Simulation summary

LDA gives Al5As3Sb2 in I-4m2 (remark: doubtful: it includes the strain energy of another functional's geometry) a formation energy per atom of -0.30 eV atom⁻¹. PBEsol predicts that monoclinic Y2O3 in C2/m (+2.25% uniaxial strain along [100]) has a strain energy of 2.763 meV per atom and a uniaxial stress (+ tensile, − compressive) of 2.951 GPa. PET-MAD-S 1.6 (machine-learned potential) gives Ir4PdAuZn6 in I4/mmm a frequency of the lowest Γ-point optical mode (negative values denote imaginary frequencies) of 53.85 1/cm. r2SCAN gives CaCdSi in F-43m a mass density of 4.037 g/cm3, an average nearest-neighbour interatomic distance of 2.890 Å, an a-axis lattice constant of 6.673 Å and a mean bond length between the Cd site and its 4 nearest neighbours of 2.890 Å.